DFT results

| Crystal | Symmetry | Case | Functional | Remark | Result |
|---|---|---|---|---|---|
| Si2H6* dissociation to SiH3SiH2* + H* on Cl/Rh(111) with 6.0 Cl atoms/nm² | - | surface cell area 1.01 nm² | rev-vdW-DF2 | not checked against measurements; it may split as it lands; a bond is so stretched that an adsorbate may be little more than its pieces; an adsorbed state may be short-lived | ΔEr (each adsorbed species calculated separately) -3.01 eV |
| sapphire (alumina) | - | H incorporated on the O sublattice | r²SCAN with HSE06 band edges | the carriers may be the host's own; a charge may not be stable; the host's gap may be too narrow; the carriers probably lie mostly on the host's atoms; this method missed its lab check | trap level Et − Ev (+1/0) 7.04 eV; trap depth Ec − Et (+1/0) 1.07 eV; trap level Et − Ev (0/-1) 7.16 eV; trap depth Ec − Et (0/-1) 0.95 eV |
| carbon (C) | No. 227 | Si–vacancy pair, lowest-energy configuration for each charge state | r2SCAN meta-GGA | - | algebraically smallest eigenvalue of Pij, the elastic dipole tensor, in the -1 charge state with EF at the valence-band edge (positive if the crystal expands) -21.9 eV; intermediate principal component of the defect elastic dipole in charge state -1, Fermi energy at the valence-band maximum, positive for a defect that expands the host 20.9 eV; maximum principal elastic dipole, charge -1, EF − E_VBM = 0 (positive for expansion) 26.8 eV |
| gaseous NbF2Cl3 | - | name: trichlorodifluoroniobium | ωB97M-V without VV10//ωB97X-D3(BJ) | not checked against measurements | static isotropic electronic polarizability α_iso 13.0 Å³ |
| Cr(CO)6/a-SiO2 with 4.1 surface OH groups per nm² | - | molecular adsorption, coverage 0.69 nm⁻² | r²SCAN+rVV10 | one small patch, and a learned potential made the glass; the surface is metastable, as it has a lower form | slab deformation energy 0.03 eV; adsorbate deformation energy 0.04 eV; adsorbate-surface interaction energy E_int at the adsorbed geometry -0.81 eV; dispersion component of the adsorption energy from the nonlocal correlation functional -0.47 eV |
| NH3 on Cl/Mo(110) at an Cl precoverage of 8.9 atoms/nm² | - | surface cell area 1.12 nm² | RPBE//rev-vdW-DF2 | the same calculation in rev-vdW-DF2 missed its lab check on clean surfaces; the layer rearranges into a higher form than its reference, and a lower one may exist | adsorption energy E_ads (negative = bound) 0.34 eV; adsorption energy penalty vs. the clean surface (positive = weaker binding) 1.00 eV |
| CrO2Cl2 + Al(CH3)3 → CrO2(CH3)Cl + Al(CH3)2Cl TS (ligand exchange, gas phase) | - | on the singlet potential energy surface | ωB97X-D3(BJ) | - | magnitude of the imaginary wavenumber 112 cm⁻¹; length of the additional O-Al bond between the two reactants 2.00 Å; Mayer bond order of the additional O–Al bond between the two reactants 0.40; sum of Hirshfeld charges on the atoms of the first reactant 0.10 e |
| gaseous Si(tBu)F3 | - | name: (tert-butyl)trifluorosilane | binary-encounter-Bethe (BEB) theory on Hartree-Fock orbitals with an ωB97M-V threshold | not checked against measurements | peak total electron-impact ionisation cross-section 14.6 Å²; energy of the electron-impact ionisation cross-section maximum 90 eV |
| gas-phase reaction IrCp(CO)(PEt3) → IrCp(PEt3) + CO | - | - | ωB97M-V//PBE0-D3(BJ) | not checked against measurements; a species has a lower, rearranged form | bond strength as the dissociation enthalpy at T = 298 K 290.4 kJ mol⁻¹; G(products) − G(reactants) at 298 K and 1 bar 236 kJ mol⁻¹; G(products) − G(reactants) at 500 K and 1 bar 198 kJ mol⁻¹; G(products) − G(reactants) at 700 K and 1 bar 161 kJ mol⁻¹ |
| t-Hf0.5Zr0.5O2 (space group P42/nmc) with 6.25% Si on cation sites and 3.12% uncompensated V_O per O site | - | fully relaxed, single Hf15Zr15Si2O62 SQS | r2SCAN meta-GGA | not checked against measurements; the tetragonal cell is distorted, and is tetragonal only on average | direction-averaged optical permittivity 5.12 |
| β-Si3N4(0001) substrate with reactive-site densities of 6.0 NH2/nm² and 6.0 NH/nm² | - | reaction N-WCl4* + NH3 → N-WCl3(NH2)* + HCl (co-reactant's ligand exchange; following N-H* + WCl5 → N-WCl4* + HCl; the grafted W is bonded to one N of the surface; one surface proton has also moved), 1.50 nm² surface cell | r²SCAN+rVV10 | - | length of the newly formed W-N bond in the product 1.98 Å |
| gallium arsenide (GaAs) | No. 216 | 60° perfect dislocation, Burgers vector 1/2⟨110⟩, line along ⟨110⟩, glide plane (111), core structure: glide set, with a 5/7 ring and a single period, dipole array with cores 20 Å apart | r2SCAN meta-GGA | the same calculation in HSE06 missed its lab check | energy of the highest occupied state above the bulk valence band maximum, taken over both cores, for a bulk band gap of 0.96 eV 0.16 eV; lowest empty electronic level of the two cores, referenced to the bulk Ev (Eg,bulk = 0.96 eV) 0.72 eV |
| amorphous In-Ga-Zn oxide (In:Ga:Zn = 4:1:1) | - | interstitial H (charge 0; with a neutral H atom or a hole on O) | LAK on r²SCAN geometries | not checked against measurements; a learned potential made the glass; such forms are almost never the stable ones; most sites ionize in HSE06 | mean overall electron spin resonance rms line width due to In, Ga and H hyperfine structure across 5 sites 26.9 mT; minimum standard deviation of the full EPR spectrum due to In, Ga and H hyperfine coupling among 5 sites 16.7 mT; maximum standard deviation of the full EPR spectrum due to In, Ga and H hyperfine coupling among 5 sites 42.6 mT; 1σ spread over 5 sites in the rms width of the full EPR spectrum due to In, Ga and H hyperfine splittings 11.5 mT |
| gas-phase reaction HfCl4 + Si(OOH)(OSiH3)3 → Hf(OOSi(OSiH3)3)Cl3 + HCl | - | second reactant: a molecular model of a hydroperoxide; surface modeled: silica | PBE0-D3(BJ)//ωB97X-D3(BJ) | not checked against measurements; the saddle lies below the separated products; another of the model's groups binds in the highest saddle, which may lie too low | singlet TS enthalpy relative to isolated reactants (T = 298 K) -27.6 kJ mol⁻¹ |
| layered hexagonal GaN co-doped with 8.33 cat% Ca and 8.33 cat% Hf, held flat | - | fully relaxed, single Ga40Ca4Hf4N48 SQS | r²SCAN+rVV10 | - | CN_eff(Ga) 3.7; mean Ga bond length 1.968 Å; CN_eff(Ca) 4.7; mean Ca bond length 2.263 Å; CN_eff(Hf) 4.6; mean Hf bond length 2.095 Å |
| PtAl | P213 | free-standing 0.34 nm thick (110) film, 6 atomic layers, both faces Al-terminated and cut 0.65 Å above the next Al/Pt layer, 300 K, current along [001] | PBEsol + non-self-consistent spin-orbit coupling on rescaled r²SCAN geometries | not checked against measurements | ballistic electrical conductance per unit width with a rigid -0.2 eV shift of the Fermi level 3.97 G₀/nm; ballistic electrical conductance per unit width with a rigid -0.1 eV shift of the Fermi level 4.17 G₀/nm; ballistic electrical conductance per unit width with a rigid +0.1 eV shift of the Fermi level 4.45 G₀/nm; ballistic electrical conductance per unit width with a rigid +0.2 eV shift of the Fermi level 4.05 G₀/nm |
| In-Ga-Zn oxide (amorphous, 1:1:2 metal atomic ratio) | - | O atom (neighbours In at 2.03 Å (which has 4 O), Zn at 2.13 Å (4 O), Zn at 2.13 Å (4 O), In at 2.44 Å (6 O); 2.6 Å from the defect) at an O vacancy holding one H (charge +1; as H on metal; the missing O was bonded to 3 In and 1 Zn; nearest metals Zn at 1.9 Å, In at 2.2 Å, In at 2.3 Å, In at 2.7 Å and Zn at 3.6 Å) | r²SCAN ΔSCF | not checked against measurements; a learned potential made the glass; includes a lasting rearrangement of the glass; without the cell's charged background, about 0.2 eV higher per unit of positive charge | core-electron binding energy shift ΔCEBE of O 1s from the O mean in the defect-free film 0.27 eV |
| gas-phase reaction Al(CH3CH(CH3)O)(N(CH3)2)2 → Al(N(CH3)2)2(CH3CHO) + CH3 | - | - | ωB97M-V//PBE0-D3(BJ) | not checked against measurements | 298 K enthalpy of reaction 357.0 kJ mol⁻¹ |
| gas-phase dissociative ionization e⁻ + TiCl4(PMe3) → TiCl3(PMe3) + Cl⁺ + 2 e⁻ | - | - | B2GP-PLYP-D3(BJ)//ωB97X-D3(BJ) | not checked against measurements | thermodynamic threshold (T = 0 K) 16.32 eV |
| amorphous SiO2 with an amorphous HfO2 overlayer | - | Hf atom (bonded to 5 O at 1.96 to 2.31 Å and 1 Hf at 3.63 Å; 2.1 Å from the defect's centre; 0.9 Å into the amorphous HfO2 from the interface) at an O vacancy (charge 0; 2.7 Å into the amorphous HfO2 from the interface) in a stack | HSE06 ΔSCF | atoms' shifts narrowly missed their lab check; one small model of the interface; the frozen core made Hf's shifts 21% too large in test molecules | Hf 4f chemical shift from the average binding energy in the bulk-like region of the amorphous HfO2 in the absence of the defect -0.86 eV |
| gas-phase ion-pair formation e⁻ + MoO(acac) → Mo(acac)⁺ + O⁻ + e⁻ | - | acac: acetylacetonato | r²SCAN-D4//ωB97X-D3(BJ) | not checked against measurements; a ground state's spin is unsure | thermodynamic threshold (T = 0 K) 11.17 eV |
| gas-phase dipolar dissociation e⁻ + BH(AsH3) → BH⁻ + AsH3⁺ + e⁻ | - | - | CCSD(T)//ωB97X-D3(BJ) | not checked against measurements; a ground state's spin is unsure; a species has a lower, rearranged form; the neutral has a lower form | thermodynamic threshold (T = 0 K) 9.77 eV |
| FSG (SiOF) with 7 at.% F (modeled as Si36F8O68) | - | reaction Si-O + H2 → Si-H + H-O of one molecule with one Si-O bond, at one 1.62 Å bond picked for a low transition state, with the attacked Si bonded to 1 F and 3 O, and the leaving O to 2 Si at an angle of 122° to the bond, in the product | r²SCAN+rVV10 | the glass is a bond-switching model | atoms-in-molecules (AIM) charge on the Si undergoing attack 3.12 e; net Bader charge on the departing O -1.46 e; Bader charge q of the attacking H from the incoming molecule -0.64 e; Bader charge of the transferred hydrogen 0.66 e |
| gas-phase dissociation SiMe2Br → SiMe2 + Br | - | - | CCSD(T)//ωB97X-D3(BJ) | not checked against measurements | dissociation energy at 0 K 3.02 eV |
| additional ruthenium atom in the amorphous Zr41Si11N48 matrix | - | initially placed in the largest voids and relaxed, averaged over sites | r2SCAN meta-GGA | a learned potential made the glass | Bader charge of Ru at the saddle point of the lowest-barrier hop -1.02 e; Bader volume of Ru at the transition state of the easiest hop 22.7 Å³; μ(Ru) at the saddle point, lowest-barrier hop 0.0 μB; nearest-neighbor distance of Ru at the saddle point of the lowest-barrier hop 2.23 Å |
| gas-phase reaction ZnCl(NEtMe) → ZnCl(NHMe) + C2H4 | - | - | PBE0-D3(BJ) | not checked against measurements | ΔH^‡(298 K), single step 260.2 kJ mol⁻¹; ΔS‡ (298 K, 1 bar), one step -5 J/(mol K) |
| gaseous CH2BrI | - | name: bromoiodomethane | CCSD(T)//ωB97X-D3(BJ) | - | vertical IP 9.62 eV |
| adsorbed CH3F on Al-terminated Al3Ta(110) | - | - | optB88-vdW//rev-vdW-DF2 | the same calculation in rev-vdW-DF2 missed its lab check | adsorption energy E_ads (negative = bound) -0.31 eV; formation energy taking CH4(g), HF(g) and H2(g) as reference states 0.76 eV |
| single SnTe sheet adopting the SnS crystal structure | - | -2% zigzag strain, transverse lattice parameter fixed, optimized from a polar starting geometry | r2SCAN meta-GGA | not checked against measurements | vacuum-aligned VBM (upper-side vacuum) -4.078 eV; E_CBM − E_vac (top side) -3.337 eV |
| dissociation of VO(OH)2⁺ into VO(OH)⁺ and OH in the gas phase | - | - | ωB97M-V//ωB97X-D3(BJ) | not checked against measurements | E_diss at 0 K 3.75 eV |
| wet-chemical oxidation of silicon by an aqueous HCl/H2O2 mixture as modeled at the Si-Si bond of the Si(SiH3)F2-SiH3 cluster | - | 3 additional explicit water molecules, 1 M preassociated etchant, stepwise oxidation | ωB97M-V/C-PCM//B3LYP-D4 | this method missed its lab check; in ωB97M-V/SMD it lies below a neighboring minimum, so is no barrier from that side | free energy of TS1 (Si–O formation with H transfer) relative to the isolated reactants at 25 °C 60.0 kJ mol⁻¹ |
| copper dialuminide (CuAl2) | No. 140 | isolated [100] wire in vacuum, 1 nm in diameter,, 33 atoms per unit cell, composition Al22Cu11, T = 300 K, transport along the wire axis | RPBE on rescaled r²SCAN geometries | not checked against measurements; partly reconstructed from the ideal cut | ballistic conductance 4.46 G₀; Sharvin conductance per unit cross section GSh/A 0.420 ×10¹⁵ S/m²; ballistic conductance per area normalized to the bulk value 0.445; conductivity relative to bulk at the same constant relaxation time 0.226 |